Calculated properties

Calculations on ordered Si$_{0.125}$Ge$_{0.875}$ (#215) with PBEsol yield a mean atomic volume of 22.6 Å³ per atom.

Calculations on CdZnTeSe (#25) with HSE06 (remark: doubtful: it includes the strain energy of another functional's geometry) yield a formation energy referenced to the P$\bar{4}$m2 phases of CdZnTe$_{2}$ and CdZnSe$_{2}$ of 19.22 meV/atom.

Calculations on ZnIn3Al6 (P1) with MACE-MPA-0 (machine-learned potential) yield a bulk modulus B of 47 GPa.

With PBE, we obtain for Al2PAs (Pmn21) (remark: doubtful) a CBM effective mass of 0.33 m0.

With PET-MAD-S 1.6 (machine-learned potential), we obtain for the (10$\bar{1}$0) surface of Hf$_{2}$TiC$_{3}$ (#164) (thickness t = 8.4 Å) a specific surface energy of 4.07 J/m2.

Calculations on H$_{\mathrm{i}}^{×}$ in ordered Si$_{0.5}$Ge$_{0.25}$Sn$_{0.25}$ (#156) (relative to the pure elements, supercell of 32 atoms) with TPSS (remark: doubtful: it includes the strain energy of another functional's geometry) yield a formation energy of 0.84 eV.

With MACE-MPA-0+D3(BJ) (machine-learned potential), we obtain for 3R-MoSSe a mean atomic volume of 18.6 Å³ per atom.

Calculations on Pb3SiGe2C6 (P31m) with PBE yield a D$_{calc}$ of 7.971 g/cm³, an average nearest-neighbor distance ⟨d$_{NN}$⟩ of 2.017 angstrom, a unit-cell parameter a of 6.011 angstrom, a c of 5.773 angstrom, a mean Si–neighbor distance (4 nearest neighbors) of 1.966 angstrom and a mean Ge–neighbor distance (4 nearest neighbors) of 2.092 angstrom.

Calculations on wurtzite ZnSe with PBE+D3(BJ) yield a theoretical electronic band gap of 1.41 eV. As measured, ZnSe (P63mc) has a band gap of 2.83 eV (wurtzite, 300 K, direct).

With LDA, we obtain for Se$_{\mathrm{I}}$ (5-fold site) in Cs$_{2}$Nb$_{2}$I$_{3}$Br$_{3}$ (#38) (1 in every 9 substituted) a substitution energy of 0.47 eV.

Calculations on TaNbAsP (#44) with r²SCAN yield a density of electronic states g(E) within roughly 0.4 eV on either side of the Fermi level of 0.197 states/eV per atom.

With r²SCAN, we obtain for the (100) surface of Si2CGe (P-4m2) (5.2 Å film) a theoretical electronic band gap of 0.00 eV.

With PET-OMat-S+D3(BJ) (machine-learned potential), we obtain for a sheet of NiBr2 (R-3m) (1 layer) a cleavage energy E$_{cl}$ of 0.28 J/m2.

Calculations on In$_{\mathrm{Ge}}$ in LaAl$_{2}$Ge$_{2}$ (#164) (1 in every 12 substituted) with LAK yield a density of electronic states g(E) within roughly 0.4 eV on either side of the Fermi level of 0.325 states/eV per atom.

Calculations on the (110) surface of RuNiCu$_{3}$ (#107) (thickness t = 5.3 Å) with LDA (remark: doubtful: it includes the strain energy of another functional's geometry) yield a specific surface energy of 2.76 J/m2.

With PBE, we obtain for the (100) surface of AgCuAu$_{2}$Sn$_{2}$ (#71) (thickness t = 4.0 Å) a density of electronic states g(E) within roughly 0.2 eV on either side of the Fermi level of 0.295 states/eV per atom.

With PBE, we obtain for V$_{\mathrm{Si}}^{×}$ in β-Y$_{2}$Si$_{2}$O$_{7}$ (33-atom simulation cell) a net spin magnetisation per cell of 4 μB and a maximum local spin moment of 0.906 μB.

With SCAN, we obtain for CdPbSe$_{2}$ (#123) a density of electronic states g(E) within roughly 0.4 eV on either side of the Fermi level of 0.131 states/eV per atom.

With PBEsol, we obtain for In$_{3}$Ga$_{3}$AsPSb$_{4}$ (#8) (remark: doubtful: it includes the strain energy of another functional's geometry) a formation energy referenced to the Cm phases of In$_{3}$Ga$_{3}$As$_{2}$Sb$_{4}$ and In$_{3}$Ga$_{3}$P$_{2}$Sb$_{4}$ of 2.603 meV/atom.

Calculations on In4As3N (Pm-3m) with PBEsol (remark: doubtful) yield a density of electronic states g(E) within roughly 0.4 eV on either side of the Fermi level of 0.478 states/eV per atom.

Calculations on the (100) surface of Ag$_{3}$Cl$_{2}$Br (#71) (thickness t = 4.0 Å) with PBE yield a conduction band minimum below the vacuum level of 3.90 eV.

With HSE06, we obtain for a (311) film of Sr (about 8 Å thick) (remark: doubtful: this k-mesh is coarse for a metal) an E$_{vac}$ − E$_{F}$ of 2.47 eV.

With PBEsol, we obtain for a neutral Cs monovacancy in cubic Cs2AgInCl6 (30-atom supercell) (remark: doubtful) a net spin magnetisation per cell of 0.130 μB and a maximum local spin moment of 0.044 μB.

Calculations on CuBi (#194) with PET-OMAD-S (machine-learned potential) yield an enthalpy of formation of 0.09 eV per atom.

With LDA, we obtain for the (11$\bar{2}$0) surface of In$_{2}$GaAl$_{2}$As$_{5}$ (#160) (thickness t = 8.4 Å) a valence band maximum below the vacuum level of 5.20 eV.

Calculations on the (11$\bar{2}$0) surface of Mg$_{2}$PCl (#187) (thickness t = 11.2 Å) with PBEsol yield a conduction band minimum below the vacuum level of 3.47 eV.

With SevenNet-l3i5 (machine-learned potential), we obtain for Na2PtH6 (Fm-3m) a mean atomic volume of 11.0 Å³ per atom.

With PBE, we obtain for the (110) surface of TaNbC2 (P4/mmm) (6.7 Å film) an E$_{vac}$ − E$_{F}$ of 3.46 eV.

With PBEsol, we obtain for the (10$\bar{1}$0) surface of L11 NiCu (#166) (thickness t = 4.3 Å) an average nearest-neighbor distance ⟨d$_{NN}$⟩ of 2.367 angstrom, a slab thickness between the outermost nuclei of 3.300 angstrom and a shortest interatomic distance of 2.338 angstrom.

With SevenNet-0 (machine-learned potential), we obtain for a neutral F vacancy in CsRbFCl (P4mm) (32-atom cell, from the pure elements) a formation energy of 3.26 eV.

With SevenNet-0 (machine-learned potential), we obtain for InCu$_{3}$O$_{2}$ (#166) (remark: doubtful: it relaxed to a cell whose proportions differ from the given one's by over 8%; without LO-TO splitting) a maximum zone-center phonon frequency (no LO-TO splitting) of 572 1/cm.

Calculations on V$_{\mathrm{Si}}^{×}$ (site 3 of 3) in Pb$_{3}$GeSi$_{3}$C$_{5}$ (#156) (36-atom simulation cell) with PBE yield a maximum displacement of a host atom from its unrelaxed position of 0.590 angstrom.